DFT results

r2SCAN+rVV10 predicts that the reaction Hf(CH3CN)* + 4 Cl* → Hf vacancy + HfCl4(CH3CN)(g) at a top Hf atom (originally bonded to 4 O and 3 Cl) on chlorinated monoclinic HfO2(-111), with 9.2 Cl per nm² (1.31 nm² cell) (remark: not checked against measurements; includes the strain of a crowded layer; may include a rearrangement of the surface) has an energy change on desorption of the etch product of 2.08 eV. HSE06-D3(BJ)//r2SCAN+rVV10 predicts that the reaction ZrI* + 3 F* → Zr vacancy + ZrF3I(g) at a top Zr atom (originally bonded to 6 F) on β-phase ZrF4(-111) (1.80 nm² cell) (remark: not checked against measurements) has an energy change on desorption of the etch product of 2.39 eV. ωB97M-V//r2SCAN+rVV10 predicts that the reaction Hf(HCOO)* + 3 F* → Hf vacancy + HfF3(HCOO)(g) at a top Hf atom (originally bonded to 6 F) on HfF4(100) facet (1.52 nm² cell) (remark: not checked against measurements) has an energy change on desorption of the etch product of 4.40 eV. rev-vdW-DF2//r2SCAN+rVV10 predicts that the reaction MgCl2(PMe3)2* + 2 H* (on O) → Mg vacancy holding 2 H + MgCl2(PMe3)2(g) at a top Mg atom (originally bonded to 5 O) on clean MgO(100) surface (1.41 nm² cell) (remark: not checked against measurements; a state may be metastable) has an energy change on desorption of the etch product of 2.29 eV. rev-vdW-DF2//r2SCAN+rVV10 gives the reaction Al(C2H5)3* → Al vacancy + Al(C2H5)3(g) at a top Al atom (originally bonded to 2 O and 2 F) on am-Al2O3 with 7.2 F per nm² of surface (1.11 nm² cell) (remark: not checked against measurements; a state may be metastable; one patch of a glass that a learned potential made; the surface is metastable, as it has a lower form) an energy change on desorption of the etch product of 1.28 eV. RPBE//r2SCAN+rVV10 predicts that the reaction Mg(CH3)* + F* → Mg vacancy + MgF(CH3)(g) at a top Mg atom (originally bonded to 5 F) on MgF2(110) facet (1.58 nm² cell) (remark: not checked against measurements; a state may be metastable) has an energy change on desorption of the etch product of 2.72 eV. rev-vdW-DF2//r2SCAN+rVV10 gives the reaction Zr(acac)2* + 2 F* → Zr vacancy + ZrF2(acac)2(g) at a top Zr atom (originally bonded to already come out onto the surface, 6.4 Å from its site, and has 6 F) on fluorinated monoclinic ZrO2(-111) surface at a F coverage of 18.0 nm⁻² (in a rebuilt form of the surface, 1.33 nm² cell) (remark: not checked against measurements; crowded by its periodic images; includes a rearrangement of the surface; the surface has many rebuilt forms, and lower ones may exist; the surface is metastable, as it has a lower form) an energy change on desorption of the etch product of 3.03 eV. rev-vdW-DF2//r2SCAN+rVV10 predicts that the reaction AlCl* + 2 F* → Al vacancy + AlF2Cl(g) at a top Al atom (originally bonded to 5 F) on amorphous-state AlF3 (1.39 nm² cell) (remark: not checked against measurements; one site of one small amorphous model) has an energy change on desorption of the etch product of 3.60 eV. r2SCAN+rVV10 gives the reaction Zn(C2H5)* + Cl* → Zn vacancy + ZnCl(C2H5)(g) at a top Zn atom (originally bonded to 4 Cl) on ZnCl2(100) (δ polymorph) (1.82 nm² cell) (remark: not checked against measurements) an energy change on desorption of the etch product of 1.83 eV. r2SCAN+rVV10 gives the reaction Ni(PMe3)* + 2 Cl* → Ni vacancy + NiCl2(PMe3)(g) at a top Ni atom (originally bonded to 5 Cl) on NiCl2(10-14) facet (1.44 nm² cell) (remark: not checked against measurements; a structure isn't fully relaxed; another spin state is close in energy) an energy change on desorption of the etch product of 3.34 eV. RPBE//r2SCAN+rVV10 predicts that the reaction Zr(Me2amd)2* + 2 F* → Zr vacancy + ZrF2(Me2amd)2(g) (Me2amd = N,N'-dimethylacetamidinate) at a top Zr atom (originally bonded to 6 F) on β-phase ZrF4(100) (1.54 nm² cell) (remark: not checked against measurements; a state may be metastable) has an energy change on desorption of the etch product of -0.83 eV. r2SCAN+rVV10 predicts that the reaction Ga* + 3 F* → Ga vacancy + GaF3(g) at a top Ga atom (originally bonded to 6 F) on GaF3(01-12) at its sixfold site (2.01 nm² cell) (remark: not checked against measurements) has an energy change on desorption of the etch product of 4.67 eV.